{"formula": "GaNi₂Sc₃", "sg": "P4/mmm", "case": "(101) facet, 12.0 Å film", "xc": "optB86b-vdW", "density of states within about 0.2 eV of the Fermi level [states/eV per atom]": 0.666}
{"formula": "Ba2Pd6AlSb", "sg": "R-3m", "xc": "r2SCAN+SOC", "density of states within about 0.2 eV of the Fermi level [states/eV per atom]": 0.347}
{"formula": "Nb₂Ta₄C₅", "sg": "C2/m", "case": "(110) facet, 4.5 Å film", "xc": "DFT (PBEsol)", "density of states within about 0.2 eV of the Fermi level [states/eV per atom]": 0.758}
{"formula": "hafnium(IV) telluride", "sg": "R3̄m", "case": "isolated sheet, 3 layers", "xc": "GAM", "density of states within about 0.2 eV of the Fermi level [states/eV per atom]": 0.259}
{"formula": "ZnNiIrBa", "sg": "R3m", "case": "(112̄0) facet, 4.3 Å film", "xc": "r2SCAN meta-GGA", "density of states within about 0.2 eV of the Fermi level [states/eV per atom]": 0.654}
{"formula": "ReW₂S₆", "sg": "Cm", "case": "isolated sheet, 1 layer", "xc": "r2SCAN+D3(BJ)", "density of states within about 0.2 eV of the Fermi level [states/eV per atom]": 0.476}
{"formula": "Sc2RuZn2", "sg": "I4/mmm", "case": "(110) surface, 4.5 Å film", "xc": "HISS", "remark": "doubtful", "density of states within about 0.2 eV of the Fermi level [states/eV per atom]": 0.602}
{"formula": "InZnBa₂", "sg": "Fm3̄m", "case": "(110) facet, 8.7 Å film", "xc": "r2SCAN+SOC", "density of states within about 0.2 eV of the Fermi level [states/eV per atom]": 0.929}
{"formula": "Al₂AuTi₃", "sg": "P4/mmm", "case": "(110) facet, 6.0 Å film", "xc": "r2SCAN meta-GGA", "density of states within about 0.2 eV of the Fermi level [states/eV per atom]": 1.084}
{"formula": "YMg₅", "sg": "R32", "case": "(101̄0) facet, 4.8 Å film", "xc": "DFT (PBEsol)", "density of states within about 0.2 eV of the Fermi level [states/eV per atom]": 0.884}
{"formula": "ZrScMg", "sg": "P4/nmm", "case": "(100) facet, 8.0 Å film", "xc": "r2SCAN meta-GGA", "density of states within about 0.2 eV of the Fermi level [states/eV per atom]": 1.225}
{"formula": "Ni₅Pt₆Mn", "sg": "P2/m", "case": "(001) facet, 19.4 Å film", "xc": "DFT (PBEsol)", "density of states within about 0.2 eV of the Fermi level [states/eV per atom]": 1.553, "spin polarisation near the Fermi level [%]": -17.97, "largest spin moment on one atom [μB]": 3.333}